With r²SCAN, we obtain for monoclinic Bi2Ge2O7 (C2/m) a volume of 14.8 Å³/atom. With r²SCAN, we obtain for trigonal CrI6Na3 (P-31c) a formation energy of -1.25 eV/atom. With PET-OMat-S (machine-learned potential), we obtain for orthorhombic AuTi2V (Ama2) a lowest optical phonon at the zone centre (negative if imaginary) of 93.84 cm⁻¹. Calculations on ramsdellite TiO2 (Pnma) (-1.5% uniaxial strain along [010]) with PET-OMAD-S (machine-learned potential) yield an energy relative to the unstrained cell of 2.604 meV/atom and a uniaxial stress, positive in tension of -5.002 GPa.